When Au substituting for Ag (11-fold site) in La2Ag3Cu2 (C2/m) (1 in 12) is calculated with r2SCAN, the D(E) averaged from about 0.4 eV below to about 0.4 eV above E_F is 0.589 states/eV per atom.
We ran HSE06 on Si_Ge (8-fold site) in CaZn4Ge3 (P4/mmm) (substitution level 1/12) and found that its D(E) averaged from about 0.4 eV below to about 0.4 eV above E_F is 0.145 states/eV per atom.
When As_P in MgIn2P2 (P6_3/mmc) (substitution level 1/16) is calculated with HSE06, the D(E) averaged from about 0.4 eV below to about 0.4 eV above E_F is 0.030 states/eV per atom.
When Pd_Ni in Ti2Ni (Fd-3m) (substitution level 1/8) is calculated with r2SCAN+rVV10, the D(E) averaged from about 0.4 eV below to about 0.4 eV above E_F is 1.200 states/eV per atom.